DFT results

Crystal  Space group  Method  Result
Sc5Ru4Pt  P4/mmm  r2SCAN  B<sub>0</sub> 153 GPa
SrCaPd2P2  P-3m1  r2SCAN  interband ε<sub>2</sub> at 3 eV 6.1; interband ε<sub>2</sub> at 5 eV 5.6
manganese titanium nitride MnTiN<sub>2</sub>  I4<sub>1</sub>/amd, No. 141  r2SCAN  Ti NQCC (absolute value) 8.68 MHz; highest nuclear quadrupole resonance frequency of titanium 1.86 MHz; zz component of the N electric-field-gradient tensor in its principal axis system 2.36 ×10²¹ V/m²; EFG asymmetry (N) 0.88; N NQCC (absolute value) 1.16 MHz; highest nuclear quadrupole resonance frequency of nitrogen 1.13 MHz
intermetallic HfZn<sub>5</sub>  P-62m, No. 189  r2SCAN  avg. Im ε<sub>inter</sub> for λ from 800 to 2500 nm 34
intermetallic Ca<sub>2</sub>PtAu<sub>3</sub>Ga<sub>4</sub>  P-4m2, No. 115  r2SCAN  shortest Au–Ga bond length 2.52 Å; shortest Pt–Ga bond length 2.55 Å; shortest Ca–Au bond length 3.27 Å
rhodium telluride Rh<sub>3</sub>Te<sub>2</sub>  Ibam, No. 72  r2SCAN  product of resistivity and electron mean free path along the least favourable axis 19.7 ×10⁻¹⁶ Ω m²
La<sub>8</sub>SiSe<sub>4</sub>S<sub>3</sub>  R-3m, No. 166  HSE06  theoretical E<sub>g</sub> 0.0 eV
strontium zinc antimonide SrZnSb<sub>2</sub>  Pnma, No. 62  r2SCAN+rVV10  D(E<sub>F</sub>) 0.047 per eV per atom
Ti6GeBi2  P-62m  r2SCAN  Bi NQCC (absolute value) 102 MHz; highest nuclear quadrupole resonance frequency of bismuth 17.0 MHz
Na2SrGeS4  R3c  r2SCAN  n(Ge 4s) per atom summed over filled states 1.2; occupied Ge 4s band center relative to the valence band maximum -9.53 eV; n(Ge 4p) per atom summed over filled states 2.2; n(S 3p) per atom summed over filled states 5.0; occupied S 3p band center relative to the valence band maximum -1.47 eV
intermetallic CoNi<sub>4</sub>Ga<sub>5</sub>  P4/mmm, No. 123  r2SCAN  C<sub>11</sub> 211 GPa; C<sub>12</sub> 165 GPa; C<sub>13</sub> 156 GPa; C<sub>33</sub> 225 GPa; C<sub>44</sub> 101 GPa; C<sub>66</sub> 103 GPa
rubidium lanthanum neptunium selenide Rb<sub>4</sub>LaNp<sub>3</sub>Se<sub>8</sub>  R-3m, No. 166  r2SCAN+rVV10  mean Bader atomic volume of rubidium 28.8 Å³; mean Bader atomic volume of lanthanum 22.2 Å³; mean Bader atomic volume of neptunium 22.7 Å³; mean Bader atomic volume of selenium 39.2 Å³